Calculated properties

ordered CdSe0.5Te0.5 (P3m1), (11-20)-oriented surface, thickness t = 6.8 Å
functional: DFT-PBE
computed minimum direct band gap: 1.632 eV

Cd2Zn2Se3Te (Cm), (010) surface, 6.3 Å film
functional: DFT-PBEsol
γ_surf: 0.3 J m⁻²